| Formula | Symmetry | Theory | Result |
|---|---|---|---|
| Na4H2O2BrCl | Pm | DFT (PBEsol) | G_VRH 10.48 GPa; isotropic Young's modulus in the Voigt–Reuss–Hill (VRH) scheme 27.79 GPa; largest normal-mode wavenumber at the simulation cell's Brillouin-zone center 3623 cm⁻¹; mixing energy relative to Na2HOBr and Na2HOCl in the P21/m structure 2.679 meV atom⁻¹; ν_H 0.326; longitudinal wave speed c_L in a polycrystal 4.002 km s⁻¹ |
| rhombohedral InGa6Sb5As2 | R3m | PET-MAD-S 1.6 (machine-learned potential) | G_VRH 30.19 GPa; isotropic Young's modulus in the Voigt–Reuss–Hill (VRH) scheme 75.84 GPa; stiffness matrix element C11 96.65 GPa; stiffness matrix element C12 31.77 GPa; stiffness matrix element C13 25.69 GPa; stiffness matrix element C33 107.0 GPa |
| tetragonal KLaTi2O6 | P4/mmm | DFT (PBEsol) | G_VRH 107.2 GPa; isotropic Young's modulus in the Voigt–Reuss–Hill (VRH) scheme 271.0 GPa; stiffness matrix element C11 336.5 GPa; stiffness matrix element C12 98.17 GPa; stiffness matrix element C13 125.0 GPa |
| Cd2GeSiBi4 | I-4 | PET-MAD-S 1.6 (machine-learned potential) | G_VRH 16.88 GPa; isotropic Young's modulus in the Voigt–Reuss–Hill (VRH) scheme 44.47 GPa; stiffness matrix element C11 55.74 GPa; stiffness matrix element C12 34.53 GPa; stiffness matrix element C13 32.59 GPa; stiffness matrix element C33 54.90 GPa |